Computed values

Crystal; Symmetry; Theory; C_abs/V of a small sphere in water (400–700 nm) [μm²/μm³]; C_abs/V of a small sphere in water (700–1350 nm) [μm²/μm³]
Sc6RhSn2; P-62m; r2SCAN; 16; 7.6
Ni2InGa5; Immm; r2SCAN; 12; 3.1
YSc2Au4Zn; R-3m; r2SCAN; 26; 4.0
LaPt2Ge2; P2_1/m; r2SCAN; 21; 6.5
Sc2Pd3Si4; Cmce; r2SCAN; 16; 5.1
Sr2CuAu3As4; P-4m2; r2SCAN; 16; 8.5
Ca3Bi5; I-4m2; r2SCAN+rVV10; 16; 3.4
CaAg2Zn4; I4/mmm; r2SCAN; 16; 4.3